First-principles data

DFT (LDA) predicts that B1 MgO with 3 substitutional Be on the Mg sublattice per 16-formula-unit supercell (one quasi-random cell, stress-free, space group P1, pseudocubic axes a ≤ b ≤ c) (remark: not checked against measurements; includes local shifts around the defects) has an average Mg polar off-centering along a of 0.018 Å, a mean Mg polar displacement ⟨ub⟩ of 0.014 Å, a mean polar displacement Δ_Mg along c of 0.042 Å and a P_ion (formal charges) of 22.1 μC/cm². DFT (LDA) predicts that B1 MgO with 1 substitutional Be on the Mg sublattice per 16-formula-unit supercell ((111) film clamped to the lattice of TiN, space group Cm, pseudocubic axes a ≤ b ≤ c) (remark: not checked against measurements; includes local shifts around the defects) has an average Mg polar off-centering along a of 0.017 Å, a mean Mg polar displacement ⟨ub⟩ of 0.017 Å, a mean polar displacement Δ_Mg along c of 0.017 Å and a P_ion (formal charges) of 11.1 μC/cm². DFT-PBEsol predicts that a (110) superlattice of rock-salt MgO and BeO (3 and 1 cation planes in turn, stress-free, space group Pm, pseudocubic axes a ≤ b) (remark: not checked against measurements) has an average Mg polar off-centering along a of 0.030 Å, a mean Mg polar displacement ⟨ub⟩ of 0.030 Å, a mean polar displacement Δ_Mg along c of 0.121 Å and a P_ion (formal charges) of 53.7 μC/cm². DFT (LDA) predicts that B1 MgO with 2 substitutional Be on the Mg sublattice per 16-formula-unit supercell (one quasi-random cell, (111) film at -2% biaxial strain, space group P1, pseudocubic axes a ≤ b ≤ c) (remark: not checked against measurements; includes local shifts around the defects) has an average Mg polar off-centering along a of 0.006 Å, a mean Mg polar displacement ⟨ub⟩ of 0.022 Å, a mean polar displacement Δ_Mg along c of 0.022 Å and a P_ion (formal charges) of 16.5 μC/cm². DFT-PBEsol predicts that a coherent, periodic multilayer of rock-salt-type MgO and BeO with layers parallel to (110) (7 and 1 cation planes in turn, stress-free, space group Pm, pseudocubic axes a ≤ b) (remark: not checked against measurements) has an average Mg polar off-centering along a of 0.013 Å, a mean Mg polar displacement ⟨ub⟩ of 0.013 Å, a mean polar displacement Δ_Mg along c of 0.056 Å and a P_ion (formal charges) of 25.8 μC/cm². r2SCAN+rVV10 predicts that rock-salt MgO with 2 Ba for Mg in 16 formula units (one quasi-random cell, stress-free, space group Fmm2, pseudocubic axes a ≤ b ≤ c) (remark: not checked against measurements; the rock-salt cell is partly reconstructed; includes local shifts around the defects) has an average Mg polar off-centering along a of 0.000 Å, a mean Mg polar displacement ⟨ub⟩ of 0.224 Å, a mean polar displacement Δ_Mg along c of 0.224 Å and a P_ion (formal charges) of 48.3 μC/cm². r2SCAN+rVV10 gives rock-salt MgO with 4 Be for Mg in 16 formula units (one quasi-random cell, (001) film at +2% biaxial strain, space group P1, pseudocubic axes a ≤ b) (remark: not checked against measurements; includes local shifts around the defects) an average Mg polar off-centering along a of 0.057 Å, a mean Mg polar displacement ⟨ub⟩ of 0.060 Å, a mean polar displacement Δ_Mg along c of 0.064 Å and a P_ion (formal charges) of 53.3 μC/cm². r2SCAN+rVV10 gives B1 MgO with 2 substitutional Be on the Mg sublattice per 16-formula-unit supercell (one quasi-random cell, (111) film clamped to the lattice of TiN, space group P1, pseudocubic axes a ≤ b ≤ c) (remark: not checked against measurements; includes local shifts around the defects) an average Mg polar off-centering along a of 0.027 Å, a mean Mg polar displacement ⟨ub⟩ of 0.028 Å, a mean polar displacement Δ_Mg along c of 0.015 Å and a P_ion (formal charges) of 20.6 μC/cm². DFT (LDA) gives a coherent, periodic multilayer of rock-salt-type MgO and BeO with layers parallel to (110) (1 and 1 cation planes in turn, stress-free, space group P21, pseudocubic axes a ≤ b) (remark: not checked against measurements; the rock-salt cell is probably only metastable) an average Mg polar off-centering along a of 0.000 Å, a mean Mg polar displacement ⟨ub⟩ of 0.153 Å, a mean polar displacement Δ_Mg along c of 0.000 Å and a P_ion (formal charges) of 57.3 μC/cm².